Task: estimate the r2SCAN+D3(BJ) result for PtS₃Se₃Sn₂ (#156).
Answer: calculated electronic band gap 0.5 eV

Task: estimate the evGW0@PBEsol result for Sc2Ti2O7 (C2/m) (on the lattice of Sc2Si2O7).
Answer: calculated electronic band gap 6.2 eV

Q: What does vdW-DF give for In3GaAlP5 (R3m) (on the lattice of In3GaAlAs5)?
A: The calculated electronic band gap is 0.4 eV.

Q: What does LDA give for C₃Mo₄N₃Ta₂ (#156)?
A: The calculated electronic band gap is 0.0 eV.

Q: What does r²SCAN give for Cu₂MgPbTe₄ (#121)?
A: The calculated electronic band gap is 0.0 eV.

Q: What does HSE06 give for As₂Li₄Sr (#166)?
A: The calculated electronic band gap is 1.5 eV.

Q: What does MS2 give for Cu₂GeHgS₂Te₂ (#5)?
A: The calculated electronic band gap is 0.0 eV.

Task: estimate the r²SCAN result for Ca2LaNbO6 (C2/m).
Answer: calculated electronic band gap 3.5 eV

Q: What does HSE06 give for BaAg2O2 (I41/amd)?
A: The calculated electronic band gap is 3.1 eV.

Task: estimate the PBEsol result for HLuOSe (#11).
Answer: calculated electronic band gap 2.0 eV

Task: estimate the PBE0 result for N₈SiZr₅ (#166).
Answer: calculated electronic band gap 2.5 eV

Task: estimate the sX-LDA result for AsAu₂InS₄ (#1).
Answer: calculated electronic band gap 1.5 eV

Task: estimate the PBEsol result for CNb₂Si (#25) (at the lattice parameters of W₂CSi).
Answer: calculated electronic band gap 0.0 eV

Q: What does optB86b-vdW give for CoCuAl4 (R-3m)?
A: The calculated electronic band gap is 0.0 eV.

Task: estimate the r2SCAN+SOC result for HfPtSSe3 (P3m1) (at 1.5 GPa).
Answer: calculated electronic band gap 0.2 eV

Task: estimate the OFR2 result for Ge₃Si₂ (#166) (+4.5% (0001) biaxial strain, out-of-plane dimension fixed).
Answer: calculated electronic band gap 0.0 eV
Experiment gives Si0.4Ge0.6 (alloy, amorphous) an optical gap of 1.41 eV (film, hydrogenated alloy).